α-cristobalite SiO2(101) surface with 4.9 NH2 groups per nm², C atom (in C9H24HfN3; bonded to 3 H and N; one of 3 alike) of the adsorbed product of the step N-H* + Hf(NEtMe)4 → N-Hf(NEtMe)3* + HNEtMe, θ = 0.61 nm⁻² | PBEsol ΔSCF on r²SCAN+rVV10 geometries (remark: not checked against measurements; one of several forms of this termination; the surface is metastable, as it has a lower form; the product may have lower forms) | C 1s CLS referenced to C bonded to 3 H and N in free Hf(NMeEt)4, average of 4 like atoms -1.02 eV